compound & symmetry & case & method & remark & result \\
\hline
4H-SiC & - & C_Si-N_C, 4H polytype, charge +1, on the Si site with 4 C at 1.88 to 1.89 Å and the C site with 4 Si at 1.88 to 1.90 Å, atom: C with 3 C at 1.53 Å, part of the defect & PBEsol ΔSCF on r2SCAN geometries & such values missed their lab check; less sure, as charge may have moved towards the hole & C 1s core-level binding energy shift relative to the average over C sites in the perfect crystal 3.47 eV \\
hexagonal Nb₃AsTe₃ & #176 & cell and coordinates from the r²SCAN meta-GGA & PBEsol + Boltzmann transport with a constant relaxation time & the same calculation in r2SCAN missed its lab check on Hall coefficients for a constant mean free path; so anisotropic that a polycrystal's value can lie far from the mean & low-field Hall coefficient R0 for H ∥ a at T = 295 K -27.0 ×10⁻¹⁰ m³/C; low-field ordinary Hall coefficient RH at 295 K for B ∥ c -20.0 ×10⁻¹⁰ m³/C; direction-averaged ordinary low-field Hall coefficient RH at 295 K (negative for electrons) -24.7 ×10⁻¹⁰ m³/C \\
cubic HfN & #225 & hydrogen atoms randomly occupying nitrogen lattice sites, 6% of N sites, equivalent to 2.9 per 100 total lattice sites & PBEsol & - & root-mean-square displacement of atoms from their ideal lattice positions 0.02 Å; largest principal strain against the perfect crystal at equal volume (in any cell, uncertain by up to 2 points) 0.2 % \\
c-BN & - & point defect C_N, energetically preferred configuration in each charge state & r2SCAN & not checked against measurements & elastic dipole P at charge -1, Fermi level at the valence band maximum, with Pij = P δij (positive for expansion of the host) 5.3 eV \\
intermediate in the aqueous cleavage of the Si-Si bond of SiH2-SiH2 in the ring SiH2(SiH2)3 (a cluster model of amorphous silicon) by water & - & 3 further explicit waters, in pure water, direct path with no adduct; at this point: with the bond broken and a new group on the center & ωB97M-V/SMD//B3LYP-D4 & - & q_IAO(central Si) 0.84 e; charge of the departing Si atom in the intrinsic atomic orbital basis -0.33 e; WBI of the newly formed Si–O bond 0.71 \\
SiF⁻ formation by electron attachment to gas-phase SiFBr with loss of a neutral bromine atom & - & - & ωB97M-V//ωB97X-D3(BJ) & not checked against measurements & thermochemical threshold at 0 K 3.19 eV \\
single gas-phase pair of neutral Ne and Cr atoms & - & lowest-lying state found, unrestricted orbitals & scalar-relativistic r2SCAN & spin-contaminated, so the true ground state's may differ & 2M_S at R = 1.5 Å 4 \\
α-quartz SiO₂ & #154 & B_Si-C_O, charge +1, atom: B with 2 O at 1.33 to 1.34 Å and 1 C at 1.59 Å, part of the defect & r2SCAN & - & ground-state Bader charge of B 2.27 e \\
cubic C & #227 & point defect Ni_C, energetically preferred configuration in each charge state & r2SCAN & - & relaxation volume at charge -1, Fermi level at the top of the valence band 9.0 Å^3; relaxation volume in charge state -1 with the Fermi level at the conduction band minimum 8.1 Å^3; dΔE_f/dε for (001) in-plane biaxial strain (positive in tension), q = -1, εF = 0 at the VBM -450 meV/%; strain derivative of the defect formation energy under uniaxial tension along [110], charge state -1, Fermi level at the VBM -222 meV/% \\
monoclinic HfO2 & P21/c & Mn on Hf's site, net spin 4 μB at charge -1 and 5 μB at charge -2 & r2SCAN & from an extrapolated curve; such barriers missed their lab check, and real ones can be far lower & classical electron-capture energy barrier from the crossing of the configuration-coordinate curves, initial charge -1 0.11 eV \\
gas-to-solid reaction forming one NbSi₂(s) from NbCl₅(g) and 13/4 SiH₄(g), with 5/4 SiCl₄(g) and 13/2 H₂(g) as by-products & - & - & rev-vdW-DF2 & this method missed its lab check, putting depositions too far uphill & reaction energy (electronic) -2.45 eV; reaction Gibbs energy at 200 °C with all gaseous species at partial pressures of 1 bar -4.17 eV; reaction Gibbs energy at 300 °C with all gaseous species at partial pressures of 1 bar -4.49 eV; reaction Gibbs energy at 400 °C with all gaseous species at partial pressures of 1 bar -4.82 eV \\
the intermediate in the aqueous cleavage of the Sc-O bond of ScF2(H2O)-OSc(OH)2(H2O) (a cluster model of Sc2O3) by HF with H3O⁺ & - & 3 further explicit waters, etchant at 1 mol/L, its parts already together, a path on which the metal first binds the new group; at this point: with the bond whole and a new group other than water on the metal & B3LYP-D4/C-PCM & - & Sc–O distance to the leaving group 2.095 Å \\